Task: estimate the PBEsol result for triclinic LiSn$_{2}$Cl$_{5}$ (space group P1, no. 1) (remark: doubtful).
Answer: hole effective mass m$_{h}$* harmonically averaged over directions 1.022 m_e

Q: What does HSE06 give for orthorhombic AgAl$_{3}$AsPTe$_{2}$ (space group I2$_{1}$2$_{1}$2$_{1}$, no. 24)?
A: The hole effective mass m$_{h}$* harmonically averaged over directions is 0.634 m_e and the mixing energy relative to AgAl$_{3}$As$_{2}$Te$_{2}$ and AgAl$_{3}$P$_{2}$Te$_{2}$ in the P$\bar{4}$m2 structure is 0.735 meV/atom.